Computed values

Within r²SCAN, the Mg_Al× defect in Mg₂CrAl₃S₈ (magnesium chromium aluminum sulfide) (space group R3̄m, #166) (periodic cell with 28 atoms) is found to have a cell spin magnetic moment of 5.001 μ_B and a maximum local spin moment of 2.898 μ_B.
Within GGA-PBEsol, the F_Si defect in 2H-elemental silicon (1/36 substitution) (remark: doubtful) is found to have a cell spin magnetic moment of 0.334 μ_B and a maximum local spin moment of 0.026 μ_B.
Within r²SCAN, Cl substituting for S (5-fold site) in Ba2SiO2S2 (space group P21/m) (1 in 8) is found to have a cell spin magnetic moment of 1 μ_B and a maximum local spin moment of 0.104 μ_B.
The Zn_Cr defect in Cr₂Si₂O₇ (space group C2/m, #12) (1/6 substitution) was studied in r2SCAN+rVV10 (remark: not the ground state), where its cell spin magnetic moment equals 14 μ_B and its maximum local spin moment equals 2.532 μ_B.
Within GGA-PBEsol, the Sn_P defect (next to 4 Al) in In₂Al₃P₃As₂ (space group Cm, #8) (Sn doping level: 11.1%) (remark: doubtful) is found to have a cell spin magnetic moment of 0.277 μ_B and a maximum local spin moment of 0.044 μ_B.
Within GGA-PBEsol, Hg substituting for Al (site 1 of 3) in ScAl2N3 (space group P-6m2) (1 in 12) is found to have a cell spin magnetic moment of 0.999 μ_B and a maximum local spin moment of 0.181 μ_B.
The Se_Cl defect (next to 1 V) in K₂VCl₃F (space group Immm, #71) (1/15 substitution) was studied in r²SCAN (remark: not the ground state), where its cell spin magnetic moment equals 14 μ_B and its maximum local spin moment equals 2.362 μ_B.
Within rev-vdW-DF2, the V_W× defect (site 3 of 4) in W₂Se₃Te (space group P3m1, #156) (periodic cell with 36 atoms) (remark: doubtful) is found to have a cell spin magnetic moment of 0.320 μ_B and a maximum local spin moment of 0.081 μ_B.